{"compound": "the second transition state in the aqueous cleavage of the Zr-N bond of Zr(OH)3-NHZr(OH)3 (a cluster model of the oxidised surface of a nitride of Zr) by HCl", "system": "3 further explicit waters, etchant at 1 mol/L, its parts already together, a path on which the metal first binds the new group; at this point: Zr-N breaks", "method": "B3LYP-D4/C-PCM", "Zr-N distance (bond to the leaving group) [Å]": 3.509, "magnitude of the imaginary frequency [cm-1]": 67}